DFT results

We ran PBEsol on HSE06 geometries on a Ge dangling bond (backed by two Si and one Ge) (charge +1; 1.8 Å into the Si0.75Ge0.25 from the interface; nearest its centre are Ge at 0.0 Å, Si at 2.3 Å and Ge at 2.4 Å) in a stack of SiO2 on relaxed Si0.75Ge0.25(001) (remark: atoms' shifts narrowly missed their lab check; one small model of the interface; the alloy is an ordered stand-in) and found that its initial-state Ge 2p binding energy shift due to the defect, for a single atom 0.0 Å from the defect centre is 1.29 eV, its initial-state Si 2p binding energy shift due to the defect, for a single atom 2.3 Å from the defect centre is 0.64 eV, its initial-state Ge 2p binding energy shift due to the defect, for a single atom 2.4 Å from the defect centre is 0.56 eV, its initial-state Si 2p binding energy shift due to the defect, for a single atom 2.4 Å from the defect centre is 0.51 eV, its initial-state O 1s binding energy shift due to the defect, for a single atom 3.1 Å from the defect centre is 0.51 eV and its initial-state Si 2p binding energy shift due to the defect, for a single atom 3.1 Å from the defect centre is 0.48 eV.

We ran PBEsol on HSE06 geometries on a Ge dangling bond (backed by three Ge) with N in place of the Ge (charge -2; 1.2 Å into the Ge from the interface; nearest its centre are N at 0.0 Å, Ge at 1.9 Å and Ge at 1.9 Å) in a stack of Al2O3/Ge(001) (remark: atoms' shifts narrowly missed their lab check; one small model of the interface) and found that its defect-induced Ge 2p BE shift without final-state effects (one atom 1.9 Å from the defect center, lower signed value of the 2 site types there) is -0.14 eV, its mean defect-induced chemical shift of the germanium 2p binding energy (initial state, 2 atoms, higher-valued of 2 environments at 1.9 Å from the defect centre) is -0.06 eV, its initial-state O 1s binding energy shift due to the defect, for a single atom 3.1 Å from the defect centre is 0.12 eV, its defect-induced ΔEB(Ge 2p) (initial state, averaged over 2 atoms 3.3 Å from the defect center) is -0.29 eV, its initial-state O 1s binding energy shift due to the defect, for a single atom 3.4 Å from the defect centre is -0.21 eV and its initial-state Ge 2p binding energy shift due to the defect, for a single atom 3.5 Å from the defect centre is -0.21 eV.